With HSE06 + spin-orbit coupling, we obtain for n-type conduction in AgAlSnTe4 [I-4] a thermoelectric power (TEP) at 300 K with doping of 1e+18 per cubic centimetre of -373 μV/K, a thermoelectric power (TEP) at 300 K with doping of 1e+19 per cubic centimetre of -186 μV/K, a thermoelectric power (TEP) at 300 K with doping of 1e+20 per cubic centimetre of -58 μV/K and a thermoelectric power (TEP) at 300 K with doping of 1e+21 per cubic centimetre of -39 μV/K.
With HSE06 + spin-orbit coupling, we obtain for electrons in SrY2O4 [Cmcm] a thermoelectric power (TEP) at 300 K with doping of 1e+18 per cubic centimetre of -458 μV/K, a thermoelectric power (TEP) at 300 K with doping of 1e+19 per cubic centimetre of -264 μV/K, a thermoelectric power (TEP) at 300 K with doping of 1e+20 per cubic centimetre of -100 μV/K and a thermoelectric power (TEP) at 300 K with doping of 1e+21 per cubic centimetre of -24 μV/K.
Calculations on p-type conduction in tribarium silicate [I4/mcm] with HSE06 + spin-orbit coupling yield a thermoelectric power (TEP) at 300 K with doping of 1e+18 per cubic centimetre of 712 μV/K, a thermoelectric power (TEP) at 300 K with doping of 1e+19 per cubic centimetre of 515 μV/K, a thermoelectric power (TEP) at 300 K with doping of 1e+20 per cubic centimetre of 322 μV/K and a thermoelectric power (TEP) at 300 K with doping of 1e+21 per cubic centimetre of 148 μV/K.
Calculations on p-type conduction in BaAuSeF [Cmme] with r²SCAN + spin-orbit coupling yield a thermoelectric power (TEP) at 300 K with doping of 1e+18 per cubic centimetre of 468 μV/K, a thermoelectric power (TEP) at 300 K with doping of 1e+19 per cubic centimetre of 271 μV/K, a thermoelectric power (TEP) at 300 K with doping of 1e+20 per cubic centimetre of 85 μV/K and a thermoelectric power (TEP) at 300 K with doping of 1e+21 per cubic centimetre of 43 μV/K.